First-principles data

| Formula | Space group | Case | Theory | Remark | Result |
|---|---|---|---|---|---|
| polar orthorhombic hafnium(IV) oxide | Pca21 | W_Hf center, charge -3, spin 1/2, about C1 symmetry, nucleus: Hf with 8 O at 2.03 to 2.86 Å, 3.7 Å from the atom with the most spin | HSE06 | the electron may be partly the host's own | spin density integrated over the atom's Voronoi cell 0.005 electrons; N_d↑ − N_d↓ in the atom's PAW sphere 0.004 electrons |
| 4H-carborundum | P63mc | Si_C–Si_C center, 4H polytype, charge +1, spin 1/2, on the hexagonal site of C and the hexagonal site of C, about Cs symmetry, nucleus: Si with 4 Si at 2.17 to 2.22 Å, part of the defect and with the most spin, mean of 2 alike | DD-PBE0 on HSE06 geometries | - | spin density integrated over the atom's Voronoi cell 0.164 electrons |